Computed values

## Tl2GeSe3 in #2, manganese incorporated on the germanium sublattice
r2SCAN+rVV10 with HSE06 band edges results
ZPL energy for electron capture by the -1 charge state: 0.89 eV
Franck–Condon shift for electron capture at charge -1: 0.47 eV
mean energy of the phonons coupled to electron capture by a center of charge -1: 17 meV
lower bound to the Huang-Rhys S factor for electron capture at a centre in charge state -1: 28.5
classical electron capture barrier for charge state -1: 0.09 eV
peak emission energy Eem for electron capture at charge -1 (if radiative): 0.41 eV